When the point defect S_i in orthorhombic Mo2C (Pbcn, #60) (ground-state site, S source: H2S, by-product: H2) is calculated with RPBE on rescaled r²SCAN geometries (remark: not checked against measurements; the lowest interstitial has a host atom off its site, which may take a high barrier to reach; in the undisturbed crystal it would dissolve less, bind to vacancies more strongly and perhaps move faster), the solution energy (without zero-point energy) is 3.41 eV and the solution energy (with zero-point energy from r2SCAN) is 3.35 eV.

We ran harmonic transition-state theory on r²SCAN+rVV10//rev-vdW-DF2 on the reaction Ni(tmeda)* → Ni* + tmeda* on Ni/Si-terminated NiSi(010) (axes b < a < c) (tmeda: tetramethylethylenediamine) (remark: the same calculation in rev-vdW-DF2 missed its lab check on barriers) and found that its log10 of the forward rate constant in s⁻¹ (200 °C) is 5.6, its log10 of the forward rate constant in s⁻¹ (300 °C) is 6.9, its log10 of the forward rate constant in s⁻¹ (400 °C) is 7.9 and its log10 of the backward rate constant in s⁻¹ (300 °C, per site at unit coverages) is 9.7.

We ran r²SCAN+rVV10//rev-vdW-DF2 on adsorbed CHOH on Al-terminated Ni2Al3(10-11) (remark: the same calculation in rev-vdW-DF2 missed its lab check) and found that its formation energy (against CH4(g), H2O(g) and H2(g)) is 1.17 eV.

When the gas-phase proton-transfer reaction SiCl(CH3)2(OH) + H2O → SiCl(CH3)(OH)2 + CH4 is calculated with ωB97M-V//ωB97X-D3(BJ), the Eckart tunneling factor at the highest transition state (100 °C) is 2.9, the Eckart tunneling factor at the highest transition state (200 °C) is 1.8, the Eckart tunneling factor at the highest transition state (300 °C) is 1.5 and the Eckart tunneling factor at the highest transition state (400 °C) is 1.3.

We ran hybrid DFT (HSE06) on V_O with 2 N substituting for 2 adjacent O, near the amorphous SiO2/amorphous InGaZnO4 interface (1.6 Å deep in a-SiO2, measured from interface 1) (remark: one site in one model) and found that its net spin moment (charge state 0) is 0.00 μB.

When a nearest-neighbor Ga_Sb–H_i pair in GaSb-I (charge -1, atom: Sb with 4 Ga at 2.64 to 2.68 Å, 4.0 Å from the defect) is calculated with r²SCAN ΔSCF (remark: such values missed their lab check, which had only other elements; one k-point can split like atoms by about 0.3 eV), the core-level Sb 3d binding-energy shift (relative to the perfect crystal) is -0.29 eV, the initial-state part of the Sb 3d shift (relative to the perfect crystal) is -0.29 eV and the final-state (screening) part of the Sb 3d shift (relative to the perfect crystal) is 0.00 eV.

We ran PBEsol ΔSCF on r²SCAN+rVV10 geometries on an O atom (in C5H7O2; bonded to C, and to Hf of the surface) of reacted acetylacetone (enol) (split into C5H7O2 (on Hf) and H (on O)) on hydroxylated monoclinic HfO2(-111), with 2.3 terminal OH, 2.3 bridging OH and 2.3 H2O per nm² (coverage 0.76 per nm²) (remark: its lab check passed, but had no case like this; other products may be lower) and found that its core-level O 1s binding energy (from the vacuum level of the adsorbate-free surface, calibrated to one measured line) is 536.45 eV and its core-level O 1s binding-energy shift (relative to the substrate's own line) is 1.56 eV.

When an O atom (bonded to 1 Ga and 3 Zn; 3.30 Å from the defect) at an O vacancy holding one H (charge +1; as H on metal; the missing O was bonded to 1 Ga and 2 Zn; nearest metals Ga at 1.7 Å, Zn at 1.9 Å, Zn at 3.3 Å, Zn at 3.3 Å and Ga at 3.3 Å) in amorphous Ga-Zn mixed oxide with a molar Ga-to-Zn ratio of 1:2 is calculated with HSE06 on r²SCAN geometries (remark: such values missed their lab check; a learned potential made the glass), the quadrupole coupling C_Q of ¹⁷O is -1.68 MHz.

When Cr on B's site in cubic BAs (F-43m) (in its lowest form at each charge) is calculated with DD-r²SCAN (remark: not checked against measurements), the transition level above valence band (+1/0) is 0.38 eV, the pressure coefficient of the transition level's height above the valence band (+1/0) is 1 meV/GPa and the pressure coefficient of the transition level's depth below the conduction band (+1/0) is -8 meV/GPa.

When an O atom (of a hydroxyl; neighbours Ga at 1.87 Å (which has 4 O), In at 2.21 Å (6 O); H at 0.964 Å; 0.96 Å from the defect) at interstitial H (charge +1; as a hydroxyl; nearest metals Ga at 2.4 Å, In at 2.7 Å, Ga at 3.3 Å, Zn at 3.5 Å and Ga at 3.7 Å) in amorphous InGaZnO4 of low density (4.75 g/cm³) (1 eV broadening, energy scale calibrated to ZnO's measured peak) is calculated with LAK with a full core hole on r²SCAN geometries (remark: not checked against measurements; a learned potential made the glass), the peak cross-section of the O K-edge absorption (1st of 2 peaks) is 1.53 Mb and the peak cross-section of the O K-edge absorption (2nd of 2 peaks) is 0.79 Mb.

We ran rev-vdW-DF2 on hydrogen loss from adsorbed CH3CHCHC (CH3CHCHC* → CH2CHCHC* + H*) on the Mo/Si-terminated (110) slab of tetragonal MoSi2 (remark: this method missed its lab check) and found that its activation barrier from the adsorbed reactant is 1.13 eV.

We ran r²SCAN+rVV10 on a ferroelectric Pca2_1 Hf0.5Zr0.5O2(001) film sandwiched between Ta-terminated TaN(111) electrodes under short-circuit conditions (8 cation planes thick, ordered alloy, rock-salt TaN strained to fit the film, abrupt single-domain model, polarization counted from cubic fluorite, with 1/2 O removed for each outermost cation at its top interface, at the bottom electrode) (remark: this method missed its lab check; an electrode reconstructed; includes any change in the interface's bonding) and found that its change in the electron barrier on polarization switching (pointing away from the electrode minus toward it) is -0.87 eV and its effective screening length is -0.071 Å.

When the band of the C-H stretch of CH3 bonded to N (the higher in wavenumber of 2 such; 2 modes per cell) at the reacting site after the step SiMe3(NMe2) → SiMe3* + NMe2* on clean p(2×2)-reconstructed Ge(100) surface with asymmetric dimers (A_cell = 1.3 nm²) is calculated with r²SCAN+rVV10 (remark: not checked against measurements; the product may have lower forms), the infrared intensity (per cell, field normal to the surface) is 34 km/mol.

When an unsupported 6-cation-layer Hf0.5Zr0.5O2 (001) slab cleaved from the monoclinic P21/c phase (Hf/Zr alternating planes, 2×1 cell, bare surfaces, 2 Ga_Hf and 1 V_O per 53 Å² cell, dopants in the subsurface cation layer of the face whose vacuum level was lower before doping) is calculated with r²SCAN on r²SCAN+rVV10 geometries (remark: not checked against measurements; includes a lasting rearrangement of the host), the solution energy (taking up β-Ga2O3 and giving off monoclinic HfO2) is 0.604 eV per Ga and the change on doping in the vacuum-level step (face with the higher vacuum level before doping minus face with the lower vacuum level before doping) is -0.56 eV.

We ran DFT (r2SCAN) on interstitial H at the In core of the 90° Shockley partial in InP (F-43m) (Burgers vector 1/6⟨112⟩, line along ⟨110⟩, glide plane (111), core structure: glide set, with the double-period reconstruction, one defect per 16.7 Å of line) (remark: this method missed its lab check in Si; includes the potential of a charged line, which depends on the cell) and found that its binding energy to the dislocation (positive if they attract, charge +1) is 1.19 eV.

When a nearest-neighbor N_O–Zn_Al pair in alpha-Al2O3 (energetically preferred configuration in each charge state) is calculated with hybrid DFT (HSE06) (remark: the supercell may bias an open shell's anisotropy; not checked against measurements), the slope of the formation energy with tensile biaxial strain in the (001) plane (charge 0) is -193 meV/%, the slope of the formation energy with tensile strain under uniaxial stress along [100] (charge 0, minimum over orientations) is -94 meV/% and the slope of the formation energy with tensile strain under uniaxial stress along [100] (charge 0, maximum over orientations) is -53 meV/%.